Computed values

GaO (P63/mmc), scheme: MBD-FI, parts: layers
functional: HSE06+MBD-FI
interlayer binding energy (HSE06+MBD-FI): 24.8 meV/Å²

rhombohedral MoSiN3H (R3m, rhombohedral), scheme: MBD-FI, parts: layers
functional: HSE06+MBD-FI (on r2SCAN+D4's structures)
interlayer binding energy (HSE06+MBD-FI): 39.5 meV/Å²

MnI2 (P-3m1), scheme: MBD-FI, parts: layers
functional: HSE06+MBD-FI (on r2SCAN+rVV10's structures)
interlayer binding energy (HSE06+MBD-FI): 10.6 meV/Å²

1T-SiTe2 (P-3m1), scheme: MBD-FI, parts: layers
functional: HSE06+MBD-FI (on r2SCAN+rVV10's structures)
interlayer binding energy (HSE06+MBD-FI): 15.5 meV/Å²

monoclinic SbAsO4 (P21/m, monoclinic), scheme: MBD-FI, parts: layers
functional: HSE06+MBD-FI (on r2SCAN+D4's structures)
interlayer binding energy (HSE06+MBD-FI): 19.4 meV/Å²

trigonal Al7Cr3Te14 (P-3, trigonal), scheme: MBD-FI, parts: layers
functional: HSE06+MBD-FI (on r2SCAN+rVV10's structures, with its gain from restacking)
interlayer binding energy (HSE06+MBD-FI): 13.2 meV/Å²

hexagonal AlWO3(OH)3 (P63, hexagonal), scheme: MBD-FI, parts: layers
functional: HSE06+MBD-FI (on r2SCAN+rVV10's structures)
interlayer binding energy (HSE06+MBD-FI): 59.8 meV/Å²

rhombohedral CoTeO3 (cobalt tellurite) (R-3, rhombohedral), scheme: MBD-FI, parts: layers
functional: HSE06+MBD-FI (on r2SCAN+U+rVV10's structures)
interlayer binding energy (HSE06+MBD-FI): 11.3 meV/Å²